Calculated properties

gaseous Co(CO)2(NO)(CNMe), name: dicarbonyl(methyl isocyanide)(nitrosyl)cobalt | ωB97M-V//ωB97X-D3(BJ) (remark: spin-contaminated) | Co 3d AO contribution to the ionized MO (vertical ionization): 41 % | N 2p AO contribution to the ionized MO (vertical ionization): 28 % | O 2p AO contribution to the ionized MO (vertical ionization): 21 % | root-mean-square (RMS) radius of the orbital from which the electron is removed in vertical ionization: 1.7 Å